Calculated properties

Q: What does MGGAC give for the (110) surface of ScAuZnAl (F-43m) (4.5 Å film)?
A: The workfunction is 4.18 eV.

Task: estimate the DFT-r2SCAN result for a (010) slab of orthorhombic Ti$_2$Ta$_2$Zn (Fmmm) (8.7 Å thick).
Answer: mean density of states in a window of roughly ±0.2 eV centred on E$_F$ 1.231 states/eV per atom

Task: estimate the DFT-PBEsol result for a (100) slab of tetragonal Rh$_8$Co (I4/mmm) (8.0 Å thick) (remark: not the ground state; doubtful).
Answer: magnetization M 0.25 Bohr magnetons per atom

Q: What does optB88-vdW give for Sc2SbSe (Pnma) (remark: doubtful: it includes the strain energy of another functional's geometry)?
A: The formation enthalpy is -1.39 eV per atom.

Q: What does optPBE-vdW give for La on the Sr site in hexagonal LiSrP (P$\bar{6}$m2) (1 out of 8)?
A: The net μ$_{spin}$ per cell is 1 μB and the largest local spin magnetic moment μ$_{spin}$ is 0.097 μB.

Task: estimate the EAM (force field) result for cubic ZrPtPd$_4$ (F$\bar{4}$3m).
Answer: atomic volume 16.5 Å³/atom

Task: estimate the DFT-HSE06 result for a (110) slab of orthorhombic Sc$_2$Cu$_2$Sn (Cmmm) (3.9 Å thick) (remark: doubtful).
Answer: mean density of states in a window of roughly ±0.2 eV centred on E$_F$ 0.752 states/eV per atom

Q: What does PBEsol+DMFT give for cubic NiSbTe (P2$_1$3)?
A: The highest long-lived on-site d-electron moment in the paramagnetic (PM) phase is 0.088 μB, the instantaneous d-shell moment (maximum over sites) is 0.995 μB and the effective mass enhancement is 1.215.

Q: What does DFT-r2SCAN give for a (110) surface slab of HfCu$_2$In (approximately 9 Å thick, with Au on the outermost Cu sites)?
A: The mean density of states in a window of roughly ±0.2 eV centred on E$_F$ is 0.543 states/eV per atom.

Task: estimate the PBEsol+D3 result for Pb on the Al site in orthorhombic ordered Ga$_{0.75}$Al$_{0.25}$P (I2$_1$2$_1$2$_1$) (1 out of 4).
Answer: theoretical widest DOS gap near the Fermi level E$_F$ 0.622 eV and theoretical E$_{gap}$ (HOMO-LUMO) 0.000 eV

Q: What does AM05 give for the (101) surface of CaTaGe (P4/nmm) (10.8 Å film)?
A: The workfunction is 1.74 eV.

Q: What does DFT-HSE06 give for a (100) film of BaAl2S4 (about 8 Å thick (on the ordered crystal's own axes), with O for the outermost S)?
A: The theoretical VBM–CBM gap is 4.24 eV.

Task: estimate the DFT-HSE06 result for Ba on the Cs site in monoclinic Cs$_2$NiP$_2$S$_6$ (P2$_1$/c) (1 out of 8) (remark: doubtful).
Answer: theoretical widest DOS gap near the Fermi level E$_F$ 1.729 eV

Task: estimate the TASK result for a (11$\bar{2}$0) slab of rhombohedral RbAu$_3$Si (R3m) (13.6 Å thick).
Answer: workfunction 2.93 eV

Q: What does HSE12 give for a (10$\bar{1}$0) slab of rhombohedral RhCu$_5$ (R32) (5.1 Å thick)?
A: The theoretical VBM–CBM gap is 0.00 eV.

Task: estimate the PBEsol+DMFT result for a neutral Al vacancy (12-fold site) in CoAl3 (P-3m1) (36-atom cell).
Answer: highest long-lived on-site d-electron moment in the paramagnetic (PM) phase 0.353 μB and instantaneous d-shell moment (maximum over sites) 1.396 μB

Q: What does PET-OMat-S (machine-learned potential) give for a (100) slab of orthorhombic KNa$_2$P (Pmmn) (14.7 Å thick)?
A: The γ$_{surf}$ is 0.39 J/m^2.

Task: estimate the DFT-r2SCAN result for Ag substituting for Ge in MgGeP2 (I-42d) (12.5% Ag).
Answer: cell parameter a 5.757 angstrom, unit-cell parameter c 10.73 angstrom, average distance from the dopant site to its 4 nearest neighbors 2.463 angstrom and relative change in volume per atom 1.071 %

Q: What does DFT-HSE06 give for monoclinic ordered SrPb$_2$Te$_{0.5}$Se$_{2.5}$ (C2/m)?
A: The mean Te–neighbor distance (6 nearest neighbors) is 3.212 angstrom and the mean Se–neighbor distance (6 nearest neighbors) is 3.124 angstrom.

Task: estimate the HISS result for a (10$\bar{1}$0) slab of hexagonal ZrNi$_2$Sn (P6$_3$/mmc) (11.0 Å thick).
Answer: workfunction 3.56 eV

Task: estimate the DFT-PBEsol result for a (001) film of NdTe (about 10 Å thick, with Y for the outermost Nd).
Answer: magnetization M 0.61 Bohr magnetons per atom

Task: estimate the DFT-HSE06 result for Si on the B site in monoclinic LiSrBO$_3$ (P2$_1$/c) (1 out of 4).
Answer: theoretical widest DOS gap near the Fermi level E$_F$ 2.411 eV, theoretical E$_{gap}$ (HOMO-LUMO) 2.411 eV, net μ$_{spin}$ per cell 1 μB and largest local spin magnetic moment μ$_{spin}$ 0.084 μB
Measurements on LiSrBO3 (P21/c) find an optical gap of 5.81 eV (powder, sol-gel phosphor host, Gd-doped samples studied, diffuse reflectance).

Q: What does DFT-r2SCAN give for trigonal NbMoCo$_4$ (P$\bar{3}$m1)?
A: The mean density of states in a window of roughly ±0.4 eV centred on E$_F$ is 1.177 states/eV per atom and the spin polarisation near the Fermi level is -20.66 %.

Q: What does DFT-r2SCAN give for orthorhombic ordered Ti$_2$MnRh$_2$AuAl$_{0.5}$Ga$_{1.5}$ (Fmm2)?
A: The mean density of states in a window of roughly ±0.4 eV centred on E$_F$ is 0.391 states/eV per atom and the enthalpy of mixing ΔH$_{mix}$ from the P$\bar{4}$m2 end members Ti$_2$MnRh$_2$AuGa$_2$ and Ti$_2$MnRh$_2$AuAl$_2$ is -0.498 meV per atom.